When a self-trapped hole polaron in PtZnBa$_{3}$O$_{6}$ [R$\bar{3}$c, No. 167] is calculated with r2SCAN, the trapping energy is 0.35 eV, the level above valence band is 0.95 eV and the distortion energy is 0.60 eV.
When the SrBaAs$_{2}$ (11$\bar{2}$0) surface [P$\bar{6}$2m, No. 189] (a half-occupied layer of Sr termination above 2 Ba, from the bulk band edges) is calculated with r2SCAN+rVV10, the ionization potential is 2.71 eV.
We ran r2SCAN with HSE06 band edges on N on O's site in Ba8Al10O5(BO3)12 [P-1] (site 2i at 0.2 0.85 0.33) (remark: further charges may be stable) and found that its transition level above valence band (0/-1) is 2.72 eV and its transition level below conduction band (0/-1) is 3.53 eV.
We ran r2SCAN+rVV10 with HSE06 band edges on a Ba vacancy in Sr$_{3}$Ba$_{2}$As$_{4}$ [P2$_{1}$/c, No. 14] (growth conditions most conducive to defect formation) (remark: further charges may be stable) and found that its formation energy with Fermi level in mid gap is 1.66 eV.